Computed values

## RbZnScN2 (P-4m2, tetragonal)
DFT (PBE) results
lowest optical phonon at the zone centre (negative if imaginary): 51.00 cm⁻¹
mean electronic relative permittivity: 5.226
long-wavelength refractive index (mean over directions): 2.286

## Cs3TaO8 (I-42m, tetragonal), (110) plane strained biaxially by +1.5%
DFT-LDA results
computed smallest direct gap: 3.512 eV

## 2H-CuInO2 (P63/mmc), +3% uniaxial strain along [0001], other dimensions held
HSE06 hybrid DFT results
computed smallest direct gap: 2.383 eV

## ordered MgS0.5Se0.5 (P3m1, trigonal)
DFT (PBEsol) results
lowest optical phonon at the zone centre (negative if imaginary): 69.44 cm⁻¹